Crystal & Symmetry & System & Theory & Remark & Result \\
\hline
boron nitride & P6₃/mmc & +1% isotropic strain within the (0001) plane & GLLB-SC & doubtful & hole mass (harmonic mean over directions) 1.827 m_e \\
Na₂AlBZrO₆ & R3m & - & PBE & - & hole mass (harmonic mean over directions) 1.846 m_e \\
SnMgS₂ & P4mm & - & LDA & doubtful & hole mass (harmonic mean over directions) 0.276 m_e \\
CsLaMoO5 & P4/nmm & - & AM05 & doubtful & hole mass (harmonic mean over directions) 2.813 m_e \\
Sc₂SbFeO₆ & Cm & - & PBEsol & doubtful & hole mass (harmonic mean over directions) 1.467 m_e \\
MgLa2TiO6 & P21/c & +1.6% uniaxial strain along [100], other dimensions held & PBEsol & doubtful & hole mass (harmonic mean over directions) 1.143 m_e \\
wurtzite tin carbide & - & +0.75% isotropic strain within the (0001) plane & PBE & - & hole mass (harmonic mean over directions) 0.216 m_e; energy relative to the unstrained cell 1.562 meV/atom; mean in-plane stress, positive in tension 2.174 GPa \\
Mg4SSe2Te & Amm2 & - & LDA & - & hole mass (harmonic mean over directions) 0.449 m_e; shear modulus (Hill average) 15.20 GPa; Young's modulus (Hill average) 41.31 GPa; Poisson's ratio (Hill average) 0.359; longitudinal speed of sound in a polycrystal 4.580 km/s \\
PtHfS₂Se₂ & P2/m & - & LDA & - & hole mass (harmonic mean over directions) 0.484 m_e \\
NbTaNa₂O₆ & Pmm2 & under an applied pressure of 12 GPa & PBEsol & doubtful & hole mass (harmonic mean over directions) 1.546 m_e \\
Al₃GaIn₂P₂N₄ & P1 & +1.2% isotropic strain within the (001) plane & rev-vdW-DF2 & doubtful & hole mass (harmonic mean over directions) 0.377 m_e \\
PdSrF₄ & I4/mcm & - & PBEsol & doubtful & hole mass (harmonic mean over directions) 4.828 m_e \\